{"compound": "low-density a-InGaZnO4 model with ρ = 5.53 g·cm⁻³", "system": "nearest metal to an H on metal at an O vacancy holding one H (charge +1)", "method": "HSE06 on r2SCAN geometries", "remark": "such values missed their lab check, which had only other elements; a learned potential made the glass; some sites aren't minima in HSE06; some sites include a lasting rearrangement of the glass", "mean magnitude of the ¹¹⁵In quadrupolar coupling constant C_Q over 6 sites where that atom is In [MHz]": 256, "magnitude of the ¹¹⁵In NQCC C_Q, lowest of 6 In-occupied sites [MHz]": 191, "¹¹⁵In C_Q magnitude (max. of 6 In sites) [MHz]": 329, "standard deviation (1σ) of the magnitude of the ¹¹⁵In quadrupolar coupling constant C_Q over 6 In sites [MHz]": 53}